Calculated properties

1. ordered CsPbCl1.5Br1.5 (Pmmm): rSCAN (remark: doubtful: it includes the strain energy of another functional's geometry) formation energy -1.65 eV per atom